First-principles data

W(110) (bare) versus SiOCH, represented by methylated amorphous SiO2 with 2.8 Si–CH3 and 1.4 OH per nm², initial uptake of pentakis(dimethylamido)tantalum after the inhibitor (dimethylamino)trimethylsilane (100 Pa; a full layer wherever it stays), precursor at 10 Pa / transition-state theory on r2SCAN+rVV10 (no better than guessing on published processes) (remark: this method missed its lab check on sticking probabilities; first steps on ideal surfaces, not a film's selectivity; one patch of a glass that a learned potential made; the slab may have a lower form; this approach missed its lab check on selectivity; uptake on W(110) is rough) / orders of magnitude by which uptake on W(110) is faster than on SiOCH at 150 °C -27.2 / orders of magnitude by which uptake on W(110) is faster than on SiOCH at 250 °C -22.8 / orders of magnitude by which uptake on W(110) is faster than on SiOCH at 350 °C -20.0